- vacuum-separated HfO<sub>2</sub> (010) slab containing 6 cation planes and constructed from the non-centrosymmetric orthorhombic structure (space group Pca2_1), polar axis c, at +1.5% biaxial strain, bare: r2SCAN+rVV10 (remark: not checked against measurements; it may have no barrier to the lower form; only metastable; the k-mesh can miss a band edge) ionisation energy (mean of both faces) 7.44 eV, electron affinity (mean of both faces) 3.21 eV, calculated band gap (counting any surface states) 4.22 eV
- isolated slab with 6 metal-atom layers built from bulk P42/nmc Hf<sub>0.5</sub>Zr<sub>0.5</sub>O<sub>2</sub> in the (110) orientation, indexed on a 3.6 × 3.6 × 5.2 Å cell, Hf and Zr in alternate planes, with 1 HF taken up on each face per 26 Å² cell: one-shot HSE06 on r2SCAN+rVV10 orbitals and geometries (remark: this method missed its lab check; it may have no barrier to the lower form; sensitive to the arrangement of H; only metastable; the k-mesh can miss a band edge) ionisation energy (from the bulk band edge, mean of both faces) 8.84 eV
- a free-standing (001) film of 6 cation layers cut from anatase (I41/amd) TiO2, 2×2 cell, with 1 × (O replaced by 2 Cl) on each face per 57 Å² cell: r2SCAN+rVV10 (remark: the same calculation in HSE06 missed its lab check; the k-mesh can miss a band edge) ionisation energy (from the bulk band edge, mean of both faces) 8.55 eV
- vacuum-separated ZrO<sub>2</sub> (001) slab containing 3 cation planes and constructed from the non-centrosymmetric orthorhombic structure (space group Pca2_1), polar axis c, bare, faces named by its polarization as cut: r2SCAN+rVV10 (remark: not checked against measurements; the film left that phase as it relaxed, and what it became depends on the search; the k-mesh can miss a band edge) ionisation energy (polarization's positive face) 7.45 eV, ionisation energy (polarization's negative face) 7.46 eV, electron affinity (polarization's positive face) 3.21 eV, electron affinity (polarization's negative face) 3.22 eV, calculated band gap (counting any surface states) 4.24 eV